Computed values

| Formula | Space group | Functional | Result |
|---|---|---|---|
| RbKTeSe₄ | Cm | r2SCAN+rVV10 | Se–Se nearest-neighbor distance 2.38 Å; nearest-neighbour Te–Se distance 2.83 Å; nearest-neighbour K–Se distance 3.40 Å; nearest-neighbour Rb–Se distance 3.41 Å |
| Pd₂Cu₄Au₃ | C2/m | r2SCAN | nearest-neighbour Cu–Au distance 2.61 Å; nearest-neighbour Pd–Cu distance 2.61 Å |